Calculations on intermetallic VPtGa in P-62m with DFT-LDA (remark: doubtful: it includes the strain energy of another functional's geometry) yield a formation energy of -0.43 eV atom⁻¹.
Calculations on half-Heusler NbIrSn with optB86b-vdW yield a formation energy of -0.53 eV atom⁻¹.
Calculations on WC2 (tungsten carbide) in R-3m with BEEF-vdW yield a formation energy of 1.19 eV atom⁻¹.
Calculations on KYSeS in C2/m with GGA-PBEsol (remark: doubtful: it relaxed to a cell whose proportions differ from the given one's by over 8%) yield a formation energy of -1.82 eV atom⁻¹.
With r2SCAN meta-GGA, we obtain for intermetallic Au7Ga in Fm-3m a formation energy of -0.02 eV atom⁻¹.
Calculations on Ca2SnSe3 (calcium tin selenide) in P-3m1 with MS2 (remark: doubtful: it includes the strain energy of another functional's geometry) yield a formation energy of -1.52 eV atom⁻¹.
With r2SCAN meta-GGA, we obtain for Mo2InGaO8 (molybdenum indium gallium oxide) in Imm2 a formation energy of -1.96 eV atom⁻¹.
With GGA-PBEsol, we obtain for CuAgCdSnS2Se2 in P1 a formation energy of -0.36 eV atom⁻¹.
With MS2, we obtain for K4SiGeAs4 in I222 (remark: doubtful: it includes the strain energy of another functional's geometry) a formation energy of -0.46 eV atom⁻¹.
Calculations on CaPt3Ga4 in P4/mmm with N12 yield a formation energy of -0.67 eV atom⁻¹.
Calculations on ScNi4Ga in Cmmm with RPA@r2SCAN yield a formation energy of -0.43 eV atom⁻¹.
Calculations on TeAsBr in P3m1 with r2SCAN+D3(BJ) yield a formation energy of -0.34 eV atom⁻¹.
With r2SCAN meta-GGA, we obtain for MgCd3SeTe3 in Pm a formation energy of -0.74 eV atom⁻¹.
With DFT-LDA, we obtain for Be5Se2Te3 in I-4m2 a formation energy of -0.51 eV atom⁻¹.
Calculations on intermetallic Y2Ir2Ag in Immm with PET-OMat-S (machine-learned potential) yield a formation energy of -0.65 eV atom⁻¹.
Calculations on Cu2SbTe in Amm2 with MACE-MPA-0 (machine-learned potential) yield a formation energy of 0.02 eV atom⁻¹.